Computed values

formula & symmetry & case & method & result \\
\hline
InGaAsSb & Pmm2 & neutral V$_{As}$ (site 1 of 3), 24-atom cell & HSE06 & calculated energy separation between the highest filled and lowest empty states 0.000 eV \\
famatinite In$_{0.25}$Ga$_{0.75}$As & - & Ge$_{Ga}$ (site 2 of 2), 1 in 12 & PBEsol & calculated energy separation between the highest filled and lowest empty states 0.000 eV \\
gamma-TeO$_{2}$ & - & Br$_{O}$ (next to 1 Te), 1 in 16 & HSE06 & calculated energy separation between the highest filled and lowest empty states 1.587 eV; total spin moment per cell 1 μ_B; highest spin moment of any atom 0.535 μ_B \\
ordered Sn$_{0.3125}$Ge$_{0.6875}$ & P$\bar{4}$m2 & - & r2SCAN & calculated energy separation between the highest filled and lowest empty states 0.000 eV \\